DFT results

r²SCAN gives cubic TlY3 (Pm-3m) (+0.75% biaxial strain in the (111) plane) a lowest zone-center optical phonon frequency (negative if imaginary) of 78.77 cm^-1.
EAM (force field) gives monoclinic CoNi4Pd (C2/m) a lowest zone-center optical phonon frequency (negative if imaginary) of 101.6 cm^-1.
MACE-MPA-0 (machine-learned potential) predicts that monoclinic Cr5Se2Te6 (C2/m) has a lowest zone-center optical phonon frequency (negative if imaginary) of 61.57 cm^-1.
SevenNet-0 (machine-learned potential) predicts that monoclinic La4O8Si (C2/m) has a lowest zone-center optical phonon frequency (negative if imaginary) of -453.6 cm^-1.
GFN1-xTB (tight binding) gives tetragonal Nb9V (P4/mmm) a lowest zone-center optical phonon frequency (negative if imaginary) of 44.29 cm^-1.
PET-OMAD-S (machine-learned potential) gives tetragonal AgHfW (P4/nmm) a lowest zone-center optical phonon frequency (negative if imaginary) of 79.02 cm^-1.
PET-OMAD-S (machine-learned potential) gives orthorhombic As4BGa4Sb (Imm2) a lowest zone-center optical phonon frequency (negative if imaginary) of 53.45 cm^-1.
GGA-PBEsol predicts that tetragonal CoNiP (P4/nmm) has a lowest zone-center optical phonon frequency (negative if imaginary) of 114.4 cm^-1.